Computed values

According to r2SCAN meta-GGA, hexagonal MgMn₃Ru₃P₄ (P6̄m2) has a volume of 14 A^3/atom.
At the r2SCAN meta-GGA level, SrNi2Al (R-3m) shows a volume of 20 A^3/atom.
According to r²SCAN+U, monoclinic Sr₂CoRhO₆ (C2/m) has a volume of 12 A^3/atom.
According to r2SCAN meta-GGA, YMg4Ag (Pmma) has a volume of 23 A^3/atom.